{"formula": "Cu2SnO3", "sg": "Imm2", "xc": "r²SCAN", "states at the Fermi level per eV per atom of its element (Cu 3d)": 0.33, "states at the Fermi level per eV per atom of its element (Sn 5s)": 0.039, "states at the Fermi level per eV per atom of its element (Sn 5p)": 0.008, "states at the Fermi level per eV per atom of its element (O 2p)": 0.10}
{"formula": "Ni2P", "sg": "Pnma", "xc": "r²SCAN", "states at the Fermi level per eV per atom of its element (Ni 3d)": 0.69, "states at the Fermi level per eV per atom of its element (P 3p)": 0.39}
{"formula": "Sc3Ru2Zn", "sg": "P4/mmm", "xc": "r²SCAN", "states at the Fermi level per eV per atom of its element (Sc 3d)": 0.57, "states at the Fermi level per eV per atom of its element (Ru 4d)": 0.39, "states at the Fermi level per eV per atom of its element (Zn 3d)": 0.016}
{"formula": "La4Y3ScSe8", "sg": "#166", "xc": "r2SCAN+rVV10", "states at the Fermi level per eV per atom of its element (La 5d)": 0.82, "states at the Fermi level per eV per atom of its element (La 4f)": 0.22, "states at the Fermi level per eV per atom of its element (Y 4d)": 0.61, "states at the Fermi level per eV per atom of its element (Sc 3d)": 1.05, "states at the Fermi level per eV per atom of its element (Se 4p)": 0.070}
{"formula": "La2Pd9Sb3", "sg": "#63", "xc": "r²SCAN", "states at the Fermi level per eV per atom of its element (La 5d)": 0.53, "states at the Fermi level per eV per atom of its element (La 4f)": 0.055, "states at the Fermi level per eV per atom of its element (Pd 4d)": 0.28, "states at the Fermi level per eV per atom of its element (Sb 5s)": 0.059, "states at the Fermi level per eV per atom of its element (Sb 5p)": 0.45}
{"formula": "TiRh5", "sg": "#65", "xc": "r²SCAN", "states at the Fermi level per eV per atom of its element (Ti 3d)": 0.56, "states at the Fermi level per eV per atom of its element (Rh 4d)": 1.04}
{"formula": "Ca3Ni4Zn4", "sg": "#217", "xc": "r²SCAN", "states at the Fermi level per eV per atom of its element (Ca 3d)": 0.59, "states at the Fermi level per eV per atom of its element (Ni 3d)": 0.74, "states at the Fermi level per eV per atom of its element (Zn 3d)": 0.015}
{"formula": "EuRu4P12", "sg": "Im-3", "xc": "r²SCAN", "states at the Fermi level per eV per atom of its element (Eu 5d)": 0.040, "states at the Fermi level per eV per atom of its element (Eu 4f)": 1.24, "states at the Fermi level per eV per atom of its element (Ru 4d)": 0.25, "states at the Fermi level per eV per atom of its element (P 3p)": 0.088}
{"formula": "Ti3TlC", "sg": "#221", "xc": "r²SCAN", "states at the Fermi level per eV per atom of its element (Ti 3d)": 0.92, "states at the Fermi level per eV per atom of its element (Tl 6s)": 0.00, "states at the Fermi level per eV per atom of its element (Tl 6p)": 0.023, "states at the Fermi level per eV per atom of its element (C 2p)": 0.031}
{"formula": "CaPdGe2", "sg": "#71", "xc": "r²SCAN", "states at the Fermi level per eV per atom of its element (Ca 3d)": 0.31, "states at the Fermi level per eV per atom of its element (Pd 4d)": 0.18, "states at the Fermi level per eV per atom of its element (Ge 4s)": 0.034, "states at the Fermi level per eV per atom of its element (Ge 4p)": 0.37}
{"formula": "Lu5Re2C7", "sg": "Cmmm", "xc": "r²SCAN", "states at the Fermi level per eV per atom of its element (Lu 5d)": 0.19, "states at the Fermi level per eV per atom of its element (Lu 4f)": 0.005, "states at the Fermi level per eV per atom of its element (Re 5d)": 0.46, "states at the Fermi level per eV per atom of its element (C 2p)": 0.097}
{"formula": "GaGeSb", "sg": "#164", "xc": "r2SCAN+rVV10", "states at the Fermi level per eV per atom of its element (Ga 4s)": 0.002, "states at the Fermi level per eV per atom of its element (Ga 4p)": 0.027, "states at the Fermi level per eV per atom of its element (Ge 4s)": 0.017, "states at the Fermi level per eV per atom of its element (Ge 4p)": 0.048, "states at the Fermi level per eV per atom of its element (Sb 5s)": 0.003, "states at the Fermi level per eV per atom of its element (Sb 5p)": 0.064}
{"formula": "calcium ruthenium trioxide", "sg": "#182", "xc": "r²SCAN", "states at the Fermi level per eV per atom of its element (Ca 3d)": 0.026, "states at the Fermi level per eV per atom of its element (Ru 4d)": 0.95, "states at the Fermi level per eV per atom of its element (O 2p)": 0.13}
{"formula": "NbCrGaC", "sg": "#164", "xc": "r²SCAN", "states at the Fermi level per eV per atom of its element (Nb 4d)": 0.75, "states at the Fermi level per eV per atom of its element (Cr 3d)": 0.43, "states at the Fermi level per eV per atom of its element (Ga 4s)": 0.022, "states at the Fermi level per eV per atom of its element (Ga 4p)": 0.18, "states at the Fermi level per eV per atom of its element (C 2p)": 0.088}
{"formula": "ScRhGaAl4", "sg": "#123", "xc": "r²SCAN", "states at the Fermi level per eV per atom of its element (Sc 3d)": 0.58, "states at the Fermi level per eV per atom of its element (Rh 4d)": 0.25, "states at the Fermi level per eV per atom of its element (Ga 4s)": 0.008, "states at the Fermi level per eV per atom of its element (Ga 4p)": 0.16, "states at the Fermi level per eV per atom of its element (Al 3p)": 0.19}
{"formula": "TaVWMo3", "sg": "#11", "xc": "r²SCAN", "states at the Fermi level per eV per atom of its element (Ta 5d)": 0.40, "states at the Fermi level per eV per atom of its element (V 3d)": 0.66, "states at the Fermi level per eV per atom of its element (W 5d)": 0.29, "states at the Fermi level per eV per atom of its element (Mo 4d)": 0.35}